Computed values

According to r2SCAN+rVV10, orthorhombic barium gallium zirconium telluride Ba2GaZrTe5 (space group Cmc21) has a logarithmic derivative of the magnetic moment with respect to volume of 1.05 and a bulk modulus under hydrostatic loading of 33.1 GPa.
At the r²SCAN level, orthorhombic zirconium titanium antimonide ZrTi2Sb3 (space group Pmc21) shows a logarithmic derivative of the magnetic moment with respect to volume of 1.15 and a bulk modulus under hydrostatic loading of 87.1 GPa.
At the r²SCAN level, tetragonal Ni-In compound Ni8In (space group I4/mmm) shows a logarithmic derivative of the magnetic moment with respect to volume of 2.38 and a bulk modulus under hydrostatic loading of 185 GPa.
According to r²SCAN, tetragonal cerium ruthenium silicide CeRuSi (space group P4/nmm) has a logarithmic derivative of the magnetic moment with respect to volume of 1.69 and a bulk modulus under hydrostatic loading of 74.1 GPa.
At the r²SCAN level, orthorhombic Mn-Ru compound Mn3Ru (space group Cmcm) shows a logarithmic derivative of the magnetic moment with respect to volume of 0.73 and a bulk modulus under hydrostatic loading of 125 GPa.
According to r²SCAN, monoclinic Hf-Cr-Co compound Hf2Cr3Co (space group C2/m) has a logarithmic derivative of the magnetic moment with respect to volume of 2.94 and a bulk modulus under hydrostatic loading of 113 GPa.
At the r²SCAN level, monoclinic Ti-Pd-Al compound Ti4Pd3Al2 (space group C2/m) shows a logarithmic derivative of the magnetic moment with respect to volume of 1.78 and a bulk modulus under hydrostatic loading of 140 GPa.
According to r²SCAN, YNiIrSi2 (space group I-4m2) has a logarithmic derivative of the magnetic moment with respect to volume of 3.18 and a bulk modulus under hydrostatic loading of 159 GPa.
At the r²SCAN level, trigonal calcium indium iridium oxide CaInIrO6 (space group P-31c) shows a logarithmic derivative of the magnetic moment with respect to volume of 0.04 and a bulk modulus under hydrostatic loading of 82.2 GPa.
According to r²SCAN, monoclinic Co-Ni compound CoNi2 (space group Pm) has a logarithmic derivative of the magnetic moment with respect to volume of 0.54 and a bulk modulus under hydrostatic loading of 220 GPa.
At the r²SCAN level, tetragonal Ba-Mg-Zn-In compound Ba2Mg4Zn3In (space group P-4m2) shows a logarithmic derivative of the magnetic moment with respect to volume of -0.39 and a bulk modulus under hydrostatic loading of 33.4 GPa.
According to r²SCAN, orthorhombic manganese iron boride MnFeB (space group Pnma) has a logarithmic derivative of the magnetic moment with respect to volume of 0.83 and a bulk modulus under hydrostatic loading of 217 GPa.